single N-for-O substitution in an amorphous oxide with cation composition In:Ga:Zn = 1:1:4, site: O, original first shell: 3 Zn at 1.91/1.95/1.96 Å + 1 In at 2.18 Å by HSE06 (remark: a learned potential made the glass; not checked against measurements, and a related check on crystals missed; one site in one model) => ΔE for filling V_O with ½N₂ (q = 0 → -1, E_F = E_CBM, negative if favorable) 0.87 eV, ΔE for filling V_O with ½N₂ (q = +2 → -1, E_F = E_CBM, negative if favorable) 0.57 eV